Calculated properties

## H$_{3}$PO$_{4}$-aided attack of water that breaks the Ge–Ge bond of the Ge cluster model GeH(GeH$_{3}$)$_{2}$-GeH$_{3}$ in the aqueous phase, dissociative alternative pathway (not the lowest found), 3 added explicit waters, etchant concentration 1 M
PBE0-D3(BJ)/SMD//B3LYP-D4 results
remark: this method missed its lab check; rough, as a constrained structure stands in for a saddle; ωB97M-V's barriers for Ge and SiGe are far above those from measured etch rates
Gibbs energy of activation at 25 °C taken as the largest increase from the reactants or any preceding minimum: 178.3 kJ/mol

## the aqueous cleavage of the Si-O bond of Si(GeH3)3-OH (a cluster model of SiGe) by HF with H3O⁺, 3 further explicit waters, etchant at 1 mol/L, its parts already together, associative path
ωB97M-V/SMD//B3LYP-D4 results
remark: this method missed its lab check; rough, as its top isn't a saddle
Gibbs energy of activation at 25 °C taken as the largest increase from the reactants or any preceding minimum: 39.6 kJ/mol
base-10 logarithm of the per-bond Eyring rate in s⁻¹ at 25 °C and a pre-associated etchant concentration of 1 mol L⁻¹: 5.9

## Si nitride Si-N bond cleavage by H$_{2}$PO$_{4}$⁻ (Si(NH$_{2}$)$_{2}$(OH)-N(SiH$_{3}$)$_{2}$ cluster, aqueous phase), 1 M etchant, 3 more waters treated explicitly, associative channel
ωB97M-V/SMD//B3LYP-D4 results
remark: this method missed its lab check; ωB97M-V's Si-N barriers are far below those from measured etch rates
Gibbs energy of activation at 25 °C taken as the largest increase from the reactants or any preceding minimum: 34.4 kJ/mol
log₁₀(k$_{TST}$/s⁻¹) per bond (25 °C, [etchant] = 1 M): 6.8
Eyring log(k$_{2}$/M⁻¹ s⁻¹) per bond at 25 °C and infinite dilution: 6.8

## aqueous-phase Ge–Si bond scission by HF + H$_{3}$O⁺ in the SiGe model cluster GeH$_{3}$-SiH$_{3}$, adduct-free direct pathway, 1 M etchant as a preformed complex, 3 added explicit waters
ωB97M-V/SMD//B3LYP-D4 results
remark: this method missed its lab check; ωB97M-V's barriers for Ge and SiGe are far above those from measured etch rates
Gibbs energy of activation at 25 °C taken as the largest increase from the reactants or any preceding minimum: 190.7 kJ/mol
base-10 logarithm of the per-bond Eyring rate in s⁻¹ at 25 °C and a pre-associated etchant concentration of 1 mol L⁻¹: -20.6

## H$_{3}$O⁺-mediated In–N bond hydrolysis in In(NH$_{2}$)$_{2}$(NH$_{3}$)–NHIn(NH$_{2}$)$_{2}$(NH$_{3}$) (InN cluster model) in aqueous solution, 1 M etchant, +3 explicit H2O, hydrolytic cleavage
PBE0-D3(BJ)/SMD//B3LYP-D4 results
remark: this method missed its lab check; the metal has fewer neighbors than in many solids, so may react far more easily than its film; the metal may hold too few waters; ωB97M-V's barriers on metals are below measured ones; forms with a further bridge, which can be much lower, were left out
Gibbs energy of activation at 25 °C taken as the largest increase from the reactants or any preceding minimum: 73.8 kJ/mol
log₁₀(k$_{TST}$/s⁻¹) per bond (25 °C, [etchant] = 1 M): -0.1

## the aqueous cleavage of the Si-Si bond of SiH3-SiH3 (a cluster model of silicon) by F⁻, 4 further explicit waters, etchant at 1 mol/L, associative path
ωB97M-V/SMD//B3LYP-D4 results
remark: this method missed its lab check; rough, as its top isn't a saddle
Gibbs energy of activation at 25 °C taken as the largest increase from the reactants or any preceding minimum: 82.0 kJ/mol
log₁₀(k$_{TST}$/s⁻¹) per bond (25 °C, [etchant] = 1 M): -1.6
Eyring log(k$_{2}$/M⁻¹ s⁻¹) per bond at 25 °C and infinite dilution: -1.6

## aqueous oxidation of the SiHF-Si back bond at an edge site of an H-capped Si10 cluster modelling silicon (100), by H$_{2}$O$_{2}$ with HF, +3 explicit H2O, [etchant] = 1 mol/L, preassociated, alternative to the lowest path, single-step oxidation
ωB97M-V/C-PCM//B3LYP-D4 results
remark: this method missed its lab check
Gibbs energy of activation at 25 °C taken as the largest increase from the reactants or any preceding minimum: 104.5 kJ/mol

## hydrolytic cleavage of the Si–O bond in aqueous Si(OH)$_{3}$-OH, neat H₂O, 4 added explicit H₂O, associative route other than the lowest-lying one located
LC-ωPBE-D3(BJ)/SMD//B3LYP-D4 results
remark: this method missed its lab check
Gibbs energy of activation at 25 °C taken as the largest increase from the reactants or any preceding minimum: 86.6 kJ/mol

## the aqueous cleavage of the Si-O bond of SiH(GeH3)2-OH (a cluster model of SiGe) by OH⁻, 3 further explicit waters, etchant at 1 mol/L, associative path
LC-ωPBE-D3(BJ)/SMD//B3LYP-D4 results
remark: this method missed its lab check
Gibbs energy of activation at 25 °C taken as the largest increase from the reactants or any preceding minimum: 58.5 kJ/mol
log₁₀(k$_{TST}$/s⁻¹) per bond (25 °C, [etchant] = 1 M): 2.6

## HF attack on a Si(OH)F$_{2}$-OSiH$_{3}$ cluster representing SiO$_{2}$ with Si–O bond rupture in aqueous medium, 4 additional explicit waters, etchant concentration 1 mol/L, associative mechanism, alternative to the lowest-energy path located
ωB97M-V/C-PCM//B3LYP-D4 results
remark: this method missed its lab check
Gibbs energy of activation at 25 °C taken as the largest increase from the reactants or any preceding minimum: 48.7 kJ/mol

## the aqueous cleavage of the Ga-N bond of Ga(NH2)2(NH3)-NHGa(NH2)2(NH3) (a cluster model of GaN) by HF, 3 further explicit waters, etchant at 1 mol/L, an alternative to the lowest path found, a path on which the metal first binds the new group
ωB97M-V/SMD//B3LYP-D4 results
remark: this method missed its lab check; the metal has fewer neighbors than in many solids, so may react far more easily than its film; the metal may hold too few waters; ωB97M-V's barriers on metals are below measured ones; forms with a further bridge, which can be much lower, were left out
Gibbs energy of activation at 25 °C taken as the largest increase from the reactants or any preceding minimum: 70.6 kJ/mol

## Ge(GeH$_{3}$)$_{2}$(OH)-GeH$_{3}$ as a germanium cluster model, Ge-Ge bond oxidized by H$_{2}$O$_{2}$(aq) with HCl(aq), 3 extra explicit H2O, preassociated etchant at 1 mol/L, concerted oxidation
ωB97M-V/SMD//B3LYP-D4 results
remark: this method missed its lab check; ωB97M-V's barriers for Ge and SiGe are far above those from measured etch rates
Gibbs energy of activation at 25 °C taken as the largest increase from the reactants or any preceding minimum: 128.2 kJ/mol
base-10 logarithm of the per-bond Eyring rate in s⁻¹ at 25 °C and a pre-associated etchant concentration of 1 mol L⁻¹: -9.7

## Si–O scission by H$_{2}$F$_{3}$⁻(aq) in Si(OH)$_{3}$-OPO(OH)$_{2}$ (PSG cluster model), 3 additional explicit waters, etchant concentration 1 mol/L, associative mechanism, alternative to the lowest-energy path located
r²SCAN-D4/SMD//B3LYP-D4 results
remark: this method missed its lab check
Gibbs energy of activation at 25 °C taken as the largest increase from the reactants or any preceding minimum: 42.6 kJ/mol

## oxidation of Si(SiH$_{3}$)F$_{2}$-H at its Si-H bond by H$_{2}$O$_{2}$ with added HCl in aqueous solution (cluster model of Si), 3 extra explicit H2O, preassociated etchant at 1 mol/L, multistep oxidation
ωB97M-V/SMD//B3LYP-D4 results
remark: this method missed its lab check
Gibbs energy of activation at 25 °C taken as the largest increase from the reactants or any preceding minimum: 102.5 kJ/mol
base-10 logarithm of the per-bond Eyring rate in s⁻¹ at 25 °C and a pre-associated etchant concentration of 1 mol L⁻¹: -5.2

## the aqueous cleavage of the Al-O bond of AlCl2(H2O)-OAl(OH)2(H2O) (a cluster model of Al2O3) by acid hydrolysis with H3O⁺, 3 further explicit waters, etchant at 1 mol/L, hydrolysis
r²SCAN-D4/SMD//B3LYP-D4 results
remark: this method missed its lab check; the metal has fewer neighbors than in many solids, so may react far more easily than its film; the metal may hold too few waters; ωB97M-V's barriers on metals are below measured ones; forms with a further bridge, which can be much lower, were left out
Gibbs energy of activation at 25 °C taken as the largest increase from the reactants or any preceding minimum: 31.7 kJ/mol
log₁₀(k$_{TST}$/s⁻¹) per bond (25 °C, [etchant] = 1 M): 7.2

## Si–O bond cleavage in the low-k organosilicate cluster model Si(CH$_{3}$)(OH)$_{2}$–OSi(OH)$_{3}$ by OH⁻ with N(CH$_{3}$)$_{4}$⁺ in aqueous solution, associative mechanism, 3 additional explicit waters, preformed etchant complex at 1 mol/L
LC-ωPBE-D3(BJ)/SMD//B3LYP-D4 results
remark: this method missed its lab check
Gibbs energy of activation at 25 °C taken as the largest increase from the reactants or any preceding minimum: 71.2 kJ/mol
base-10 logarithm of the per-bond Eyring rate in s⁻¹ at 25 °C and a pre-associated etchant concentration of 1 mol L⁻¹: 0.3

## breaking of the Si-N bond in a cluster model of SiCN, Si(CH$_{2}$SiH$_{3}$)(OH)$_{2}$-NHSiH$_{3}$, on reaction with H$_{2}$F$_{3}$⁻ in the aqueous phase, 1 M etchant, 3 more waters treated explicitly, associative channel
r²SCAN-D4/SMD//B3LYP-D4 results
remark: this method missed its lab check; ωB97M-V's Si-N barriers are far below those from measured etch rates
Gibbs energy of activation at 25 °C taken as the largest increase from the reactants or any preceding minimum: 46.0 kJ/mol
log₁₀(k$_{TST}$/s⁻¹) per bond (25 °C, [etchant] = 1 M): 4.7

## the aqueous cleavage of the Si-F bond of Si(SiH3)3-F (a cluster model of silicon after a halogen's etch) by HO2⁻ (keeping its O-O bond), 3 further explicit waters, etchant at 1 mol/L, associative path
ωB97M-V/C-PCM//B3LYP-D4 results
remark: this method missed its lab check; another of the molecules may react from a side branch more easily
Gibbs energy of activation at 25 °C taken as the largest increase from the reactants or any preceding minimum: 39.3 kJ/mol
log₁₀(k$_{TST}$/s⁻¹) per bond (25 °C, [etchant] = 1 M): 5.9

## scission of the Ge–O linkage in Ge(GeH$_{3}$)(OH)$_{2}$–OGeH$_{3}$ (cluster representing the native oxide on Ge) by H$_{3}$PO$_{4}$ in water, 1 M etchant, 3 more waters treated explicitly, associative channel
ωB97M-V/C-PCM//B3LYP-D4 results
remark: this method missed its lab check
Gibbs energy of activation at 25 °C taken as the largest increase from the reactants or any preceding minimum: 58.5 kJ/mol
log₁₀(k$_{TST}$/s⁻¹) per bond (25 °C, [etchant] = 1 M): 2.5

## the aqueous cleavage of the Ge-Ge bond of Ge(GeH3)2(OH)-GeH3 (a cluster model of germanium) by HF2⁻ with NH4⁺, 3 further explicit waters, etchant at 1 mol/L, its parts already together, direct path with no adduct
ωB97M-V/SMD//B3LYP-D4 results
remark: this method missed its lab check; ωB97M-V's barriers for Ge and SiGe are far above those from measured etch rates
Gibbs energy of activation at 25 °C taken as the largest increase from the reactants or any preceding minimum: 128.1 kJ/mol
base-10 logarithm of the per-bond Eyring rate in s⁻¹ at 25 °C and a pre-associated etchant concentration of 1 mol L⁻¹: -9.6

## cleavage of the Ge–Ge bond in the Ge cluster model Ge(GeH$_{3}$)(OH)$_{2}$-GeH$_{3}$ by aqueous OH⁻, 1 M etchant, 6 more waters treated explicitly, associative channel
LC-ωPBE-D3(BJ)/SMD//B3LYP-D4 results
remark: this method missed its lab check; ωB97M-V's barriers for Ge and SiGe are far above those from measured etch rates
Gibbs energy of activation at 25 °C taken as the largest increase from the reactants or any preceding minimum: 74.3 kJ/mol
log₁₀(k$_{TST}$/s⁻¹) per bond (25 °C, [etchant] = 1 M): -0.2

## the aqueous cleavage of the Si-O bond of Si(OH)3-OB(OH)3⁻ (a cluster model of borosilicate glass) by two HF, 3 further explicit waters, etchant at 1 mol/L, its parts already together, associative path
PBE0-D3(BJ)/SMD//B3LYP-D4 results
remark: this method missed its lab check
Gibbs energy of activation at 25 °C taken as the largest increase from the reactants or any preceding minimum: 68.2 kJ/mol
base-10 logarithm of the per-bond Eyring rate in s⁻¹ at 25 °C and a pre-associated etchant concentration of 1 mol L⁻¹: 0.8

## HF attack on a SiF$_{3}$-NHCH$_{3}$ cluster representing SiCN with Si–N bond rupture in aqueous medium, 1 M etchant, 3 more waters treated explicitly, associative channel
LC-ωPBE-D3(BJ)/SMD//B3LYP-D4 results
remark: this method missed its lab check; ωB97M-V's Si-N barriers are far below those from measured etch rates
Gibbs energy of activation at 25 °C taken as the largest increase from the reactants or any preceding minimum: 81.1 kJ/mol
log₁₀(k$_{TST}$/s⁻¹) per bond (25 °C, [etchant] = 1 M): -1.4

## the aqueous cleavage of the In-O bond of In(OH)2(H2O)-OSn(OH)3 (a cluster model of an oxide of In, Ga, Zn or Sn, such as IGZO or ITO) by H2O2 (keeping its O-O bond), 3 further explicit waters, etchant at 1 mol/L, a path on which the metal first binds the new group
LC-ωPBE-D3(BJ)/SMD//B3LYP-D4 results
remark: this method missed its lab check; the metal has fewer neighbors than in many solids, so may react far more easily than its film; the metal may hold too few waters; ωB97M-V's barriers on metals are below measured ones; forms with a further bridge, which can be much lower, were left out
Gibbs energy of activation at 25 °C taken as the largest increase from the reactants or any preceding minimum: 52.4 kJ/mol
log₁₀(k$_{TST}$/s⁻¹) per bond (25 °C, [etchant] = 1 M): 3.6

## Sn(OH)$_{3}$-NHSn(OH)$_{3}$ + HF$_{2}$⁻ reaction in water (Sn–N cleavage, cluster model of an oxidized Sn nitride surface), 1 M etchant, 3 more waters treated explicitly, bond from the metal to the incoming group forms first
LC-ωPBE-D3(BJ)/SMD//B3LYP-D4 results
remark: this method missed its lab check; the metal has fewer neighbors than in many solids, so may react far more easily than its film; the metal may hold too few waters; ωB97M-V's barriers on metals are below measured ones; forms with a further bridge, which can be much lower, were left out
Gibbs energy of activation at 25 °C taken as the largest increase from the reactants or any preceding minimum: 75.6 kJ/mol
log₁₀(k$_{TST}$/s⁻¹) per bond (25 °C, [etchant] = 1 M): -0.5

## Ge–H bond of the SiGe model cluster Ge(SiH$_{3}$)$_{3}$–H oxidized by aqueous H$_{2}$O$_{2}$ in the presence of NH$_{3}$, 3 extra explicit H2O, preassociated etchant at 1 mol/L, concerted oxidation
ωB97M-V/SMD//B3LYP-D4 results
remark: this method missed its lab check; B3LYP-D4 and ωB97M-V disagree, so the saddle may be misplaced; probably too high, as this functional overestimates saddles with a long O-O bond; ωB97M-V's barriers for Ge and SiGe are far above those from measured etch rates
Gibbs energy of activation at 25 °C taken as the largest increase from the reactants or any preceding minimum: 152.2 kJ/mol
base-10 logarithm of the per-bond Eyring rate in s⁻¹ at 25 °C and a pre-associated etchant concentration of 1 mol L⁻¹: -13.9

## SiF$_{3}$–OSi(OH)$_{2}$F + H2O (aqueous Si–O cleavage assisted by H$_{3}$PO$_{4}$, SiO$_{2}$ cluster model), 1 M etchant, 3 more waters treated explicitly, associative channel
PBE0-D3(BJ)/SMD//B3LYP-D4 results
remark: this method missed its lab check; rough, as its top isn't a saddle
maximum Gibbs energy rise from the reactants or any on- or off-path minimum to a later transition state at 25 °C: 39.8 kJ/mol
log₁₀(k$_{TST}$/s⁻¹) per bond (25 °C, [etchant] = 1 M): 5.8

## aqueous-phase Si-H cleavage reaction between HF and the SiH(SiH$_{3}$)$_{2}$-H cluster representing silicon, 1 M etchant, 4 more waters treated explicitly, associative channel
PBE0-D3(BJ)/SMD//B3LYP-D4 results
remark: this method missed its lab check
Gibbs energy of activation at 25 °C taken as the largest increase from the reactants or any preceding minimum: 83.0 kJ/mol
log₁₀(k$_{TST}$/s⁻¹) per bond (25 °C, [etchant] = 1 M): -1.7

## the aqueous cleavage of the Al-N bond of Al(OH)F(H2O)-NHAl(OH)2(H2O) (a cluster model of AlN) by water, 3 further explicit waters, in pure water, hydrolysis
ωB97M-V/C-PCM//B3LYP-D4 results
remark: this method missed its lab check; the metal has fewer neighbors than in many solids, so may react far more easily than its film; the metal may hold too few waters; ωB97M-V's barriers on metals are below measured ones; forms with a further bridge, which can be much lower, were left out
Gibbs energy of activation at 25 °C taken as the largest increase from the reactants or any preceding minimum: 50.0 kJ/mol
decadic logarithm of the Eyring–Polanyi rate per bond in s⁻¹ at 25 °C in neat water: 4.0

## Ge–Ge bond oxidation in GeH(GeH$_{3}$)(OH)-GeH$_{3}$ (a germanium cluster model) by H$_{2}$SO$_{5}$ in aqueous solution, +3 explicit H2O, [etchant] = 1 mol/L, preassociated, alternative to the lowest path, single-step oxidation
ωB97M-V/C-PCM//B3LYP-D4 results
remark: this method missed its lab check; probably too high, as this functional overestimates saddles with a long O-O bond; ωB97M-V's barriers for Ge and SiGe are far above those from measured etch rates
Gibbs energy of activation at 25 °C taken as the largest increase from the reactants or any preceding minimum: 115.6 kJ/mol

## aqueous-phase reaction of F⁻ with SiH(GeH$_{3}$)(OH)-H (SiGe cluster model) that breaks the Si-H bond, 1 M etchant, 3 more waters treated explicitly, associative channel
ωB97M-V/SMD//B3LYP-D4 results
remark: this method missed its lab check; rough, as its top isn't a saddle
Gibbs energy of activation at 25 °C taken as the largest increase from the reactants or any preceding minimum: 82.1 kJ/mol
log₁₀(k$_{TST}$/s⁻¹) per bond (25 °C, [etchant] = 1 M): -1.6
Eyring log(k$_{2}$/M⁻¹ s⁻¹) per bond at 25 °C and infinite dilution: -1.6

## Si-Si bond cleavage in Si(OH)$_{3}$-SiH$_{2}$SiH$_{3}$ (a cluster model of silicon) by OH⁻ in aqueous solution, 1 M etchant, 3 more waters treated explicitly, associative channel
ωB97M-V/SMD//B3LYP-D4 results
remark: this method missed its lab check
Gibbs energy of activation at 25 °C taken as the largest increase from the reactants or any preceding minimum: 46.6 kJ/mol
log₁₀(k$_{TST}$/s⁻¹) per bond (25 °C, [etchant] = 1 M): 4.6
Eyring log(k$_{2}$/M⁻¹ s⁻¹) per bond at 25 °C and infinite dilution: 7.5